Calculated properties

## tetragonal Ag₂InMg₂ [P4/mbm]
hybrid DFT (HSE06) results
remark: doubtful
density of states N(E) averaged over approximately EF ± 0.4 eV: 0.229 states/eV per atom

## orthorhombic PtSnTe [Pca2₁], neutral Sn monovacancy (VSn), 24-atom simulation cell
HSE12 results
density of states N(E) averaged over approximately EF ± 0.4 eV: 0.128 states/eV per atom

## tetragonal Al₅S₈Zn [I-4m2]
rev-vdW-DF2 results
density of states N(E) averaged over approximately EF ± 0.4 eV: 0.170 states/eV per atom

## tetragonal Ag₂SbSc [P4/mmm], Nb substituting for Sc (NbSc), substitution level 1/8
HSEsol results
density of states N(E) averaged over approximately EF ± 0.4 eV: 0.257 states/eV per atom

## monoclinic Mg₈SrZn₄ [C2/m]
optB88-vdW results
remark: doubtful
density of states N(E) averaged over approximately EF ± 0.4 eV: 0.390 states/eV per atom

## tetragonal In₄Mo₂Sc [I4/mmm]
DFT (LDA) results
density of states N(E) averaged over approximately EF ± 0.4 eV: 0.580 states/eV per atom

## hexagonal NiPd₂Sc₃Sn₃ [P-62m], neutral Sc monovacancy (VSc), 27-atom simulation cell
hybrid DFT (HSE06) results
density of states N(E) averaged over approximately EF ± 0.4 eV: 0.324 states/eV per atom

## tetragonal GaIn₄Sc₅ [P4/mmm], neutral antisite In on the Ga sublattice (InGa), 40-atom simulation cell
DFT (r2SCAN) results
density of states N(E) averaged over approximately EF ± 0.4 eV: 0.781 states/eV per atom

## hexagonal C₂SZr₃ [P6₃/mmc], neutral antisite S on the C sublattice (SC), 48-atom simulation cell
DFT (PBEsol) results
density of states N(E) averaged over approximately EF ± 0.4 eV: 0.298 states/eV per atom

## triclinic La₅Ru₂ [P-1], Au substituting for Ru (AuRu), substitution level 1/8
BEEF-vdW results
density of states N(E) averaged over approximately EF ± 0.4 eV: 1.097 states/eV per atom

## rhombohedral Ca₂CuPt₃ [R-3m]
r²SCAN+rVV10 results
density of states N(E) averaged over approximately EF ± 0.4 eV: 0.471 states/eV per atom

## trigonal B₂La₃Pt₉Zn [P-3m1], C substituting for B (CB), substitution level 1/4
hybrid DFT (HSE06) results
density of states N(E) averaged over approximately EF ± 0.4 eV: 0.174 states/eV per atom